Calculated properties

| formula | space group | case | method | remark | calculated energy gap [eV] | measured |
|---|---|---|---|---|---|---|
| 2H-tantalum diselenide | - | -1.6% uniaxial strain along [1-100] | HSE06+D3(BJ) | - | 0.00 | unstrained TaSe2 (2H, P63/mmc): band gap = 0 eV (a metal, no gap) |
| BaSr4N2Te2 | C2/m | - | PBEsol+D3 | doubtful: it relaxed to a cell whose proportions differ from the given one's by over 8% | 0.99 | - |
| CaLaPt₄ | #216 | - | HSE03 | - | 0.00 | - |
| Ga4AlP2As3 | R3m | - | LDA | - | 0.98 | - |